Calculated properties

Ti2SiAs3 in P-4m2
functional: PBE
D_calc: 5.90 g/cm³
energy above the lowest-energy combination of other phases: 28 meV per atom
crystal binding energy relative to isolated atoms: 4.63 eV atom⁻¹
density of states at the Fermi level: 0.32 per eV per atom

β-silver telluride in P21/c
functional: r2SCAN
D_calc: 8.24 g/cm³
energy above the lowest-energy combination of other phases: 9 meV per atom
crystal binding energy relative to isolated atoms: 2.76 eV atom⁻¹
density of states at the Fermi level: 0.01 per eV per atom
measured: density 8.4 g/cm³ (hessite, calculated from X-ray cell), cohesive energy 2.82 eV per atom (heats of formation)

PtRb2Cl4F2 in I4/mmm
functional: r²SCAN+rVV10
D_calc: 4.20 g/cm³
energy above the lowest-energy combination of other phases: 43 meV per atom
crystal binding energy relative to isolated atoms: 3.45 eV atom⁻¹

Sr2C2I in C2/c
functional: r2SCAN
D_calc: 4.16 g/cm³
energy above the lowest-energy combination of other phases: -31 meV per atom
crystal binding energy relative to isolated atoms: 4.73 eV atom⁻¹
density of states at the Fermi level: 0.51 per eV per atom

PbMgO4Te in Pnma
functional: r²SCAN+rVV10
D_calc: 6.43 g/cm³
crystal binding energy relative to isolated atoms: 4.41 eV atom⁻¹

AcTlSe2 in I41/amd
functional: r2SCAN
D_calc: 7.26 g/cm³
energy above the lowest-energy combination of other phases: 34 meV per atom
crystal binding energy relative to isolated atoms: 4.30 eV atom⁻¹

InSrON in P63mc
functional: r2SCAN
D_calc: 5.74 g/cm³
energy above the lowest-energy combination of other phases: 115 meV per atom
crystal binding energy relative to isolated atoms: 4.38 eV atom⁻¹

zinc bromide in P41212
functional: r2SCAN
D_calc: 4.08 g/cm³
energy above the lowest-energy combination of other phases: 18 meV per atom
crystal binding energy relative to isolated atoms: 2.40 eV atom⁻¹
measured: ZnBr2 (I41/acd): cohesive energy 159.6 kcal/mol (298 K); ZnBr2 (orthorhombic): density 4.22 g/cm³ (295 K)

molybdenum trisulfide in P-1
functional: r²SCAN+rVV10
D_calc: 3.80 g/cm³
energy above the lowest-energy combination of other phases: 268 meV per atom
crystal binding energy relative to isolated atoms: 4.28 eV atom⁻¹

holmium oxybromide in P4/nmm
functional: r²SCAN+D4
D_calc: 7.17 g/cm³
energy above the lowest-energy combination of other phases: -100 meV per atom

PbHgDy in P-62m
functional: r2SCAN
D_calc: 11.87 g/cm³
energy above the lowest-energy combination of other phases: 125 meV per atom
density of states at the Fermi level: 0.57 per eV per atom

AlLiSi in P63mc
functional: PBEsol
D_calc: 2.06 g/cm³
density of states at the Fermi level: 0.04 per eV per atom

Zr2Sc3Si3 in P63/mcm
functional: r2SCAN
D_calc: 4.24 g/cm³
energy above the lowest-energy combination of other phases: 50 meV per atom
crystal binding energy relative to isolated atoms: 5.48 eV atom⁻¹
density of states at the Fermi level: 0.83 per eV per atom

TiTh2CrN6 in R3
functional: r2SCAN
D_calc: 8.95 g/cm³
energy above the lowest-energy combination of other phases: 142 meV per atom
crystal binding energy relative to isolated atoms: 6.23 eV atom⁻¹

Mo3Sb4Te2S6 in P-6m2
functional: PBEsol
D_calc: 6.19 g/cm³
density of states at the Fermi level: 0.32 per eV per atom

Na2KSb in Fm-3m
functional: r²SCAN+rVV10
D_calc: 3.05 g/cm³
energy above the lowest-energy combination of other phases: -18 meV per atom
crystal binding energy relative to isolated atoms: 2.08 eV atom⁻¹